Task: estimate the DFT-r2SCAN result for AlGa2In2As5 [Cm].
Answer: directional harmonic mean hole mass ⟨1/mh*⟩⁻¹ 0.124 mₑ

Task: estimate the DFT-PBE result for GaBiO3 [R32].
Answer: directional harmonic mean hole mass ⟨1/mh*⟩⁻¹ 1.222 mₑ, largest normal-mode wavenumber at the simulation cell's Brillouin-zone center 543.6 cm⁻¹, Hill shear modulus 47.19 GPa, Young's modulus E in the Hill approximation 127.4 GPa, C11 238.3 GPa and C12 119.9 GPa

Q: What does mBJ give for YSc5N6 [P2/m]?
A: The directional harmonic mean hole mass ⟨1/mh*⟩⁻¹ is 0.383 mₑ.

Q: What does DFT (LDA) give for MgCaSr2F8 [I4/mmm]?
A: The directional harmonic mean hole mass ⟨1/mh*⟩⁻¹ is 2.056 mₑ and the largest normal-mode wavenumber at the simulation cell's Brillouin-zone center is 409.3 cm⁻¹.

Task: estimate the DFT-PBEsol result for AlGa4As5 [Cm].
Answer: directional harmonic mean hole mass ⟨1/mh*⟩⁻¹ 0.125 mₑ

Q: What does optB86b-vdW give for InScN2 [I41/amd]?
A: The directional harmonic mean hole mass ⟨1/mh*⟩⁻¹ is 0.533 mₑ.

Task: estimate the DFT-PBE result for TeSe5 [C2].
Answer: directional harmonic mean hole mass ⟨1/mh*⟩⁻¹ 0.328 mₑ, Hill shear modulus 8.23 GPa, Young's modulus E in the Hill approximation 20.21 GPa, largest normal-mode wavenumber at the simulation cell's Brillouin-zone center 219.9 cm⁻¹, ν (Hill average) 0.228 and isotropic aggregate VP 2.181 km s⁻¹

Task: estimate the DFT-PBEsol result for Sn3SiO8 [P2] (remark: doubtful).
Answer: directional harmonic mean hole mass ⟨1/mh*⟩⁻¹ 2.268 mₑ